DFT results

| Formula | System | Theory | Lowest Hirshfeld spin population on one isopropoxo ligand | Highest Hirshfeld spin population on one isopropoxo ligand |
|---|---|---|---|---|
| gaseous VO(OiPr)3⁻ | doublet, anion of: triisopropoxooxovanadium | ωB97X-D3(BJ) | 0.01 | 0.05 |